Simulation summary

* parallel bilayer of MoSi2N4 sliding from AbBcBbA BcCaCcB to AbBcBbA CaAbAaC stacking, layers pressed together at 8 GPa, registry given from bottom to top, anions as capital letters: LDA (remark: not checked against measurements) lattice const. (fixed to the 1L value) 2.878 Å, change in the electrostatic potential step (top vacuum minus bottom vacuum) -775.0 mV, 2D ferroelectric polarization (half the magnitude of the out-of-plane dipole change per area on switching) 3.431 pC/m, barrier height along the sliding path 38.96 meV per unit cell, interlayer sliding barrier per unit area 5.429 meV/Å², theoretical shear strength for interlayer slip 1629 MPa
* hydroxylated α-Al2O3(0001) slab carrying 15.3 bridging OH groups per square nanometer of surface, C atom (in a molecule with no bond to the surface; bonded to H, 2 C and Hf; one of 8 alike) of intact adsorbed Hf(MeCp)2Me(OMe), adsorbate coverage of 0.73 per nm²: PBEsol ΔSCF on r2SCAN+rVV10 geometries (remark: its lab check passed, but had no case like this) C 1s binding energy (referenced to the vacuum level of the adsorbate-free surface, calibrated to one measured line) 289.09 eV
* isolated W_ad on Rh(111) with a 1/4 ML O adlayer: r2SCAN+rVV10 (remark: this method missed its lab check on metal adatoms; the adatom is metastable, as it's lower once it enters or rearranges the surface; the slab's magnetism may be an artefact; the added element's arrangement is assumed) adsorption energy relative to the free atom (negative = bound) -5.078 eV
* MgZnSe2 (P-4m2), Hf at the Mg position, ordered structure, atoms exchanged with the bulk elements: rev-vdW-DF2 with HSE06 band edges (remark: not checked against measurements) midgap formation energy 1.15 eV, favored charge state for the Fermi level at the gap center 2 e